Calculations on NiRh3Al6 (space group Amm2) with TPSS (remark: doubtful: it includes the strain energy of another functional's geometry) yield a ΔE_mix vs. I4/mmm Ni2Al3 and I4/mmm Rh2Al3 of 7.401 meV/atom.